| Compound | Space group | Case | Method | Remark | Result |
|---|---|---|---|---|---|
| MnFePdNi | Cm | neutral Pd vacancy, 32-atom cell | GGA-PBEsol | doubtful | net spin magnetisation per cell 2.712 Bohr magnetons |
| ScGeSb3Te7 | P3m1 | neutral Ge antisite on the Te site (site 2 of 7), supercell of 36 atoms | rVV10 | doubtful | net spin magnetisation per cell 0.284 Bohr magnetons; max. atomic spin moment m_s 0.026 Bohr magnetons |